First-principles data

The Cl–P complex (Cl_C–P_Si) in 4H-SiC (4H polytype, charge -1, spin 1/2, on the hexagonal site of C and the quasi-cubic site of Si, about C1 symmetry, nucleus: Si with 4 C at 1.88 to 1.90 Å, 2.67 Å from the atom with the most spin) was studied in HSE06 (remark: the isotropic part lacks core polarization), where its weakest principal silicon-29 hyperfine coupling equals -0.78 MHz, its intermediate-magnitude principal value of the ²⁹Si hyperfine tensor equals -0.92 MHz and its ²⁹Si A-tensor eigenvalue of greatest magnitude equals -6.64 MHz.

Within HSE06, vanadium (V, which isn't a vacancy) on Si's site in beta-Si3N4 (P63/m) (charge 0, spin 1/2, about Cs symmetry, nucleus: Si with 4 N at 1.71 to 1.74 Å, 2.96 Å from the atom with the most spin, mean of 2 alike) (remark: the isotropic part lacks core polarization) is found to have a weakest principal silicon-29 hyperfine coupling of -18.6 MHz, an intermediate-magnitude principal value of the ²⁹Si hyperfine tensor of -18.9 MHz and a ²⁹Si A-tensor eigenvalue of greatest magnitude of -23.7 MHz.

Within HSE06, the Si–Sn complex (Si_Hf–Sn_Hf) in monoclinic HfO2 (charge +1, spin 1/2, about C1 symmetry, nucleus: Si with 4 O at 1.64 to 1.67 Å, part of the defect, 2.84 Å from the atom with the most spin) (remark: the isotropic part lacks core polarization) is found to have a weakest principal silicon-29 hyperfine coupling of 14.9 MHz, an intermediate-magnitude principal value of the ²⁹Si hyperfine tensor of 16.3 MHz and a ²⁹Si A-tensor eigenvalue of greatest magnitude of 17.2 MHz.

Within HSE06, F on O's site next to F on O's site in HfSiO4 (I41/amd) (charge +1, spin 1/2, about C2 symmetry, nucleus: Si with 2 O at 1.63 Å and 2 F at 1.79 Å, with the most spin) (remark: this charge is never the stable one; the isotropic part lacks core polarization) is found to have a weakest principal silicon-29 hyperfine coupling of -1324 MHz, an intermediate-magnitude principal value of the ²⁹Si hyperfine tensor of -1330 MHz and a ²⁹Si A-tensor eigenvalue of greatest magnitude of -1485 MHz.

The Au–Ga complex (Au_Si–Ga_Si) in diamond cubic Si (Fd-3m, no. 227) (charge +1, spin 1/2, about Cs symmetry, nucleus: Si with 3 Si at 2.34 to 2.37 Å and 1 Ga at 2.39 Å, 6.12 Å from the atom with the most spin) was studied in HSE06 (remark: the isotropic part lacks core polarization), where its weakest principal silicon-29 hyperfine coupling equals -9.26 MHz, its intermediate-magnitude principal value of the ²⁹Si hyperfine tensor equals -9.26 MHz and its ²⁹Si A-tensor eigenvalue of greatest magnitude equals -23.9 MHz.

The C–Zr complex (C_Si–Zr_Si) in α-quartz SiO2 (P3221, no. 154) (charge -1, spin 1/2, about C1 symmetry, nucleus: Si with 4 O at 1.61 to 1.63 Å, 2.57 Å from the atom with the most spin) was studied in HSE06 (remark: a lower, rearranged state exists; the isotropic part lacks core polarization), where its weakest principal silicon-29 hyperfine coupling equals -5.51 MHz, its intermediate-magnitude principal value of the ²⁹Si hyperfine tensor equals -5.71 MHz and its ²⁹Si A-tensor eigenvalue of greatest magnitude equals -9.74 MHz.

The Sn–H complex (Sn_Ge–H_i) in zincblende SiGe (F-43m, no. 216) (an ordered alloy, charge 0, spin 1/2, about C3v symmetry, nucleus: Si with 4 Ge at 2.40 Å, 6.14 Å from the atom with the most spin, mean of 3 alike) was studied in HSE06 (remark: this charge is never the stable one; sensitive to the k-mesh; rough, as it's sensitive to the k-mesh; the isotropic part lacks core polarization), where its weakest principal silicon-29 hyperfine coupling equals -4.02 MHz, its intermediate-magnitude principal value of the ²⁹Si hyperfine tensor equals -4.45 MHz and its ²⁹Si A-tensor eigenvalue of greatest magnitude equals -9.30 MHz.

Within HSE06, the N–N complex (N_O–N_O) in sinoite (Si2N2O) (charge -1, spin 1/2, about Cs symmetry, nucleus: Si with 1 O at 1.62 Å and 3 N at 1.72 Å, 4.17 Å from the atom with the most spin, mean of 2 alike) (remark: this charge is never the stable one; the isotropic part lacks core polarization) is found to have a weakest principal silicon-29 hyperfine coupling of -4.13 MHz, an intermediate-magnitude principal value of the ²⁹Si hyperfine tensor of -4.32 MHz and a ²⁹Si A-tensor eigenvalue of greatest magnitude of -6.21 MHz.